Simulation summary

Ni2PdTl3Y3 in P-62m, species: H2 by DFT (r2SCAN) => energy given off on taking up H2 1.55 eV per molecule, mass that the first step takes up as H2 0.05 %
Ti2Fe3OsSi2 in R3m by DFT (r2SCAN) => shear modulus 158 GPa, Young's modulus 394 GPa
NiSiTh in I4_1md by r2SCAN+rVV10 => energy of formation -0.83 eV per atom
AlMg2O5Sc in R3m by DFT (r2SCAN) => net moment 0.00 μB per atom